At the DFT-PBE level, Zn incorporated on the Al sublattice in Ag2GaAlO4 [P-3m1] (substituted fraction x = 1/4) shows a total spin magnetic moment of the cell of 0.973 μ_B and a largest atomic spin magnetic moment of 0.074 μ_B.